DFT results

PET-OMAD-S (machine-learned potential) run on Hf3S4Te2 [C2/m], Nb-on-Hf substitution (5-fold site), sublattice concentration 1/9 (remark: doubtful: it includes the strain energy of another functional's geometry) finished: ΔE_sub = 1.96 eV